compound; space group; theory; electron effective mass m* [m_0]
Rb4Mn3F10; I4/mmm; r²SCAN+U; 0.52
orthorhombic SmEuCuS3; Pnma, no. 62; DFT-r2SCAN; 0.93